r2SCAN run on CoGaGe (Pnma) finished: net spin moment = 0.00 μB/atom
r²SCAN+rVV10 run on H8 N2 S5 (P2_1/c) finished: net spin moment = 0.00 μB/atom
r2SCAN run on Ge1 N3 Ti4 (P6_3/mmc) finished: net spin moment = 0.00 μB/atom
r2SCAN run on Fe1 Ni7 (Fm-3m) finished: net spin moment = 1.00 μB/atom
HSE06 run on Ca4 Mn1 O5 (I4/m) finished: net spin moment = 0.00 μB/atom
r2SCAN run on H6 Ni2 Th1 (P6/mmm) finished: net spin moment = 0.00 μB/atom
r2SCAN run on Ga3 Ti5 (I4/mcm) finished: net spin moment = 0.51 μB/atom
r2SCAN run on Ca5 Se8 Y3 (R-3m) finished: net spin moment = 0.00 μB/atom
r2SCAN run on Li1 N1 O1 Si1 (Pca2_1) finished: net spin moment = 0.00 μB/atom
r2SCAN run on In1 Na1 O8 W2 (P2/c) finished: net spin moment = 0.00 μB/atom
r²SCAN+rVV10 run on Ag2 Ge1 Hg1 S1 Se3 (P1) finished: net spin moment = 0.00 μB/atom
r2SCAN run on Mn1 Nb2 (I4/mmm) finished: net spin moment = 0.00 μB/atom
r2SCAN run on Co4 Fe1 Mn5 (P4/mmm) (remark: the magnetic order is undecided) finished: net spin moment = 1.82 μB/atom
r2SCAN run on Al1 P1 Rb1 (P-3m1) finished: net spin moment = 0.00 μB/atom
r²SCAN+rVV10 run on Cs1 Hg1 Te1 (Immm) finished: net spin moment = 0.00 μB/atom
HSE06+D3 run on K2PtTe2 (Immm) finished: net spin moment = 0.00 μB/atom